Calculated properties

clean silicon (001) surface with a 2×1 reconstruction, reaction SiH3CH3(g) → SiH2CH3* + H* (dissociative adsorption; SiH2CH3 goes to the C atom and H to the Si atom) at the two atoms of one dimer (bare Si and bare C), 2.36 nm² simulation cell by r2SCAN+rVV10 -> d(Si-C) of the new bond, product 1.91 Å, d(H-Si) of the new bond, product 1.49 Å